First-principles data

Compound, System, Theory, IAO charge on Ti [e], Mean intrinsic atomic orbital charge per acetylacetonate ligand [e], q_IAO(O_oxo) [e], Intrinsic atomic orbital (IAO) charge of the aqua ligand [e], Charge of the most positive hydrogen atom in the intrinsic atomic orbital basis [e]
[TiO(C5H7O2)2(H2O)](aq), "distorted octahedral, singlet, ligand bound by 4 carbonyl O; ligand, in any protonation state: acetylacetonate", ωB97M-V/SMD//B3LYP-D4 with no outer waters, 1.39, -0.37, -0.69, 0.05, 0.414